HSE06 predicts that the N_O–Li_i pair in monoclinic hafnium dioxide (P2_1/c) (charge -1, spin 1/2, on the O site with 4 Hf at a mean 2.20 Å, about C1 symmetry, nucleus: Hf with 6 O at 2.07 to 2.30 Å, 1 N at 2.16 Å and 1 Li at 2.68 Å, 3.34 Å from the atom with the most spin) (remark: this charge is never the stable one) has a spin density integrated over the atom's Voronoi cell of 0.116 electrons, a spin-up minus spin-down s occupation in the atom's PAW sphere of 0.001 electrons, a Np↑ − Np↓ in the atom's PAW sphere of 0.002 electrons and a d-orbital spin population in the atom's PAW sphere of 0.103 electrons. PBEsol on HSE06 geometries gives interstitial O next to interstitial O in hexagonal La2O3 (P-3m1) (charge -1, spin 1/2, about C1 symmetry, nucleus: La with 7 O at 2.34 to 2.75 Å, 4.83 Å from the atom with the most spin) (remark: this charge is never the stable one) a spin density integrated over the atom's Voronoi cell of 0.009 electrons. DD-PBE0 on HSE06 geometries gives P on Si's site next to Ti on Hf's site in HfSiO4 (I41/amd) (charge -1, spin 1, about Cs symmetry, nucleus: P with 4 O at 1.51 to 1.56 Å, part of the defect, 3.17 Å from the atom with the most spin) a spin density integrated over the atom's Voronoi cell of 0.003 electrons. PBEsol on HSE06 geometries gives the C_Si–In_Si pair in elemental silicon (charge 0, spin 1/2, about Cs symmetry, nucleus: Si with 3 Si at 2.32 to 2.34 Å and 1 In at 2.61 Å, with the most spin, mean of 2 alike) (remark: the cell is far too small for this state) a spin density integrated over the atom's Voronoi cell of 0.050 electrons. r2SCAN on HSE06 geometries gives the Al_Zr–W_Hf pair in hafnium zirconate (Pc) (polar orthorhombic phase, Hf and Zr in alternate (001) planes, charge -1, spin 1, about C1 symmetry, nucleus: W with 7 O at 2.02 to 2.27 Å, part of the defect and with the most spin) a spin density integrated over the atom's Voronoi cell of 1.477 electrons. r2SCAN on HSE06 geometries predicts that the complex formed by substitutional vanadium on the Si site and a F interstitial in 4H-carborundum (4H polytype, charge -2, spin 1, on the hexagonal site of Si, about Cs symmetry, nucleus: Si with 4 C at 1.82 to 1.90 Å, 3.11 Å from the atom with the most spin, mean of 2 alike) has a spin density integrated over the atom's Voronoi cell of 0.007 electrons. r2SCAN on HSE06 geometries predicts that the Si_Zr–Sr_Zr pair in monoclinic zirconium oxide (charge -1, spin 1/2, about C1 symmetry, nucleus: Zr with 7 O at 2.07 to 2.28 Å, 2.17 Å from the atom with the most spin) (remark: this charge is never the stable one) has a spin density integrated over the atom's Voronoi cell of -0.002 electrons. HSE06 gives Be on Ga's site next to a vacancy of As in zinc-blende GaAs (F-43m) (charge -1, spin 1/2, about Cs symmetry, nucleus: Ga with 4 As at 2.45 to 2.46 Å, 4.14 Å from the atom with the most spin) (remark: this charge is never the stable one) a spin density integrated over the atom's Voronoi cell of 0.025 electrons, a spin-up minus spin-down s occupation in the atom's PAW sphere of 0.008 electrons, a Np↑ − Np↓ in the atom's PAW sphere of 0.011 electrons and a d-orbital spin population in the atom's PAW sphere of 0.003 electrons. HSE06 gives Ca_Sn in rutile tin(IV) oxide (charge 0, spin 1, about C2v symmetry, nucleus: Sn with 6 O at 2.06 to 2.07 Å, 3.63 Å from the atom with the most spin, mean of 2 alike) a spin density integrated over the atom's Voronoi cell of 0.000 electrons. r2SCAN on HSE06 geometries gives the F_O–N_O pair in cubic yttrium(III) oxide (Ia-3) (charge -1, spin 1/2, about C1 symmetry, nucleus: Y with 6 O at 2.28 to 2.34 Å, 3.84 Å from the atom with the most spin) (remark: this charge is never the stable one) a spin density integrated over the atom's Voronoi cell of 0.118 electrons. r2SCAN on HSE06 geometries gives the Al_Si–S_O pair in quartz (silicon(IV) oxide) (P3_221) (charge +2, spin 1/2, about C1 symmetry, nucleus: S with 1 O at 1.58 Å and 1 Si at 2.35 Å, part of the defect and with the most spin) a spin density integrated over the atom's Voronoi cell of 0.706 electrons. HSE06 gives Rh_i in β-trisilicon tetranitride (charge +1, spin 1, about S6 symmetry, nucleus: Rh with 6 N at 2.46 Å and 6 Si at 2.81 Å, part of the defect and with the most spin) a spin density integrated over the atom's Voronoi cell of 1.641 electrons, a spin-up minus spin-down s occupation in the atom's PAW sphere of 0.001 electrons, a Np↑ − Np↓ in the atom's PAW sphere of -0.001 electrons and a d-orbital spin population in the atom's PAW sphere of 1.596 electrons.